{"compound": "the aqueous cleavage of the Si-Br bond of Si(SiH3)3-Br (a cluster model of silicon after a halogen's etch) by acid hydrolysis with H3O⁺", "system": "2 further explicit waters, etchant at 1 mol/L, associative path", "method": "r2SCAN-D4/SMD//B3LYP-D4", "remark": "this method missed its lab check; probably too high, as the hydronium must stay beside the bond", "Gibbs energy of the reactant complex relative to the separated reactants (25 °C) [kJ/mol]": 36.9, "Gibbs energy of the intermediate relative to the separated reactants (adduct, 25 °C) [kJ/mol]": 62.8, "Gibbs energy of the product complex relative to the separated reactants (25 °C) [kJ/mol]": 66.5}